Calculated properties

Formula; Space group; Functional; Result
Ca3MgGa2; No. 123; DFT-r2SCAN; "average atomic basin volume of calcium from Bader analysis 15.9 Å3; average atomic basin volume of magnesium from Bader analysis 38.3 Å3; average atomic basin volume of gallium from Bader analysis 36.3 Å3"
ordered Mg0.25Zn0.75Te; No. 121; r²SCAN+rVV10; "average atomic basin volume of magnesium from Bader analysis 7.5 Å3; average atomic basin volume of zinc from Bader analysis 17.0 Å3; average atomic basin volume of tellurium from Bader analysis 44.2 Å3"
Y2AuGa3; No. 69; DFT-r2SCAN; "average atomic basin volume of yttrium from Bader analysis 16.1 Å3; average atomic basin volume of gold from Bader analysis 27.8 Å3; average atomic basin volume of gallium from Bader analysis 21.6 Å3"
BaCr2AsO10; No. 2; DFT-r2SCAN; "average atomic basin volume of barium from Bader analysis 24.0 Å3; average atomic basin volume of chromium from Bader analysis 7.3 Å3; average atomic basin volume of arsenic from Bader analysis 7.7 Å3; average atomic basin volume of oxygen from Bader analysis 16.0 Å3"
La3Ge2; No. 127; DFT-r2SCAN; "average atomic basin volume of lanthanum from Bader analysis 27.7 Å3; average atomic basin volume of germanium from Bader analysis 30.9 Å3"
Nd5CuBi3; No. 193; r²SCAN+rVV10; "average atomic basin volume of neodymium from Bader analysis 23.4 Å3; average atomic basin volume of copper from Bader analysis 23.1 Å3; average atomic basin volume of bismuth from Bader analysis 39.7 Å3"
Ti2CoNiIr2Al2; No. 115; DFT-r2SCAN; "average atomic basin volume of titanium from Bader analysis 8.8 Å3; average atomic basin volume of cobalt from Bader analysis 14.1 Å3; average atomic basin volume of nickel from Bader analysis 14.2 Å3; average atomic basin volume of iridium from Bader analysis 25.4 Å3; average atomic basin volume of aluminum from Bader analysis 5.6 Å3"
CaCu4As2; No. 166; DFT-r2SCAN; "average atomic basin volume of calcium from Bader analysis 13.6 Å3; average atomic basin volume of copper from Bader analysis 12.6 Å3; average atomic basin volume of arsenic from Bader analysis 23.4 Å3"
ZrTi2Al4; I4/mmm; DFT-r2SCAN; "average atomic basin volume of zirconium from Bader analysis 16.9 Å3; average atomic basin volume of titanium from Bader analysis 12.5 Å3; average atomic basin volume of aluminum from Bader analysis 19.6 Å3"
TaVRu2; No. 123; DFT-r2SCAN; "average atomic basin volume of tantalum from Bader analysis 14.2 Å3; average atomic basin volume of vanadium from Bader analysis 8.9 Å3; average atomic basin volume of ruthenium from Bader analysis 17.5 Å3"
Ca4AlP; No. 13; DFT-r2SCAN; "average atomic basin volume of calcium from Bader analysis 18.7 Å3; average atomic basin volume of aluminum from Bader analysis 74.5 Å3; average atomic basin volume of phosphorus from Bader analysis 51.7 Å3"
Zr5O2; No. 15; DFT-r2SCAN; "average atomic basin volume of zirconium from Bader analysis 19.8 Å3; average atomic basin volume of oxygen from Bader analysis 10.3 Å3"
Ca2Pd4AuAs3; No. 115; DFT-r2SCAN; "average atomic basin volume of calcium from Bader analysis 14.0 Å3; average atomic basin volume of palladium from Bader analysis 20.1 Å3; average atomic basin volume of gold from Bader analysis 22.2 Å3; average atomic basin volume of arsenic from Bader analysis 20.6 Å3"
MnPd9Al2; No. 123; DFT-r2SCAN; "average atomic basin volume of manganese from Bader analysis 10.9 Å3; average atomic basin volume of palladium from Bader analysis 16.7 Å3; average atomic basin volume of aluminum from Bader analysis 7.2 Å3"
Ca4IrZn; No. 15; DFT-r2SCAN; "average atomic basin volume of calcium from Bader analysis 18.9 Å3; average atomic basin volume of iridium from Bader analysis 41.5 Å3; average atomic basin volume of zinc from Bader analysis 56.3 Å3"
C15H16O3S; Pc; r²SCAN+rVV10; "average atomic basin volume of carbon from Bader analysis 10.2 Å3; average atomic basin volume of hydrogen from Bader analysis 6.2 Å3; average atomic basin volume of oxygen from Bader analysis 15.0 Å3; average atomic basin volume of sulfur from Bader analysis 16.5 Å3"
Au2RuF8; No. 2; r²SCAN+rVV10; "average atomic basin volume of gold from Bader analysis 20.6 Å3; average atomic basin volume of ruthenium from Bader analysis 9.6 Å3; average atomic basin volume of fluorine from Bader analysis 13.3 Å3"
K2MoOCl5; No. 62; r²SCAN+U+rVV10; "average atomic basin volume of potassium from Bader analysis 20.8 Å3; average atomic basin volume of molybdenum from Bader analysis 11.3 Å3; average atomic basin volume of oxygen from Bader analysis 17.2 Å3; average atomic basin volume of chlorine from Bader analysis 29.7 Å3"
Ta2WRh; No. 123; DFT-r2SCAN; "average atomic basin volume of tantalum from Bader analysis 14.1 Å3; average atomic basin volume of tungsten from Bader analysis 18.6 Å3; average atomic basin volume of rhodium from Bader analysis 18.5 Å3"
BaAgAu4In2; R-3m; DFT-r2SCAN; "average atomic basin volume of barium from Bader analysis 27.6 Å3; average atomic basin volume of silver from Bader analysis 16.0 Å3; average atomic basin volume of gold from Bader analysis 25.7 Å3; average atomic basin volume of indium from Bader analysis 19.8 Å3"
Ca2GaGe; No. 38; DFT-r2SCAN; "average atomic basin volume of calcium from Bader analysis 15.6 Å3; average atomic basin volume of gallium from Bader analysis 33.6 Å3; average atomic basin volume of germanium from Bader analysis 36.6 Å3"
Cs4CuAgP2; No. 12; r²SCAN+rVV10; "average atomic basin volume of cesium from Bader analysis 36.0 Å3; average atomic basin volume of copper from Bader analysis 22.2 Å3; average atomic basin volume of silver from Bader analysis 27.7 Å3; average atomic basin volume of phosphorus from Bader analysis 34.4 Å3"
Nb2W3B2; No. 12; DFT-r2SCAN; "average atomic basin volume of niobium from Bader analysis 13.2 Å3; average atomic basin volume of tungsten from Bader analysis 16.2 Å3; average atomic basin volume of boron from Bader analysis 9.9 Å3"
Zr3Au4Zn2; No. 12; DFT-r2SCAN; "average atomic basin volume of zirconium from Bader analysis 14.5 Å3; average atomic basin volume of gold from Bader analysis 22.3 Å3; average atomic basin volume of zinc from Bader analysis 13.7 Å3"